Simulation summary

When the initial uptake of MoCl5 after the inhibitor aniline (100 Pa; a full layer wherever it stays) on bare Mo(110) versus bare amorphous HfO2 (precursor gas at 10 Pa) is calculated with transition-state theory on r²SCAN+rVV10 (no better than guessing on published processes) (remark: this method missed its lab check on sticking probabilities; first steps on ideal surfaces, not a film's selectivity; one patch of a glass that a learned potential made; this approach missed its lab check on selectivity; uptake on bare HfO2 may be too high), the log10 of the uptake rate on Mo(110) over that on bare HfO2 (250 °C) is 0.0.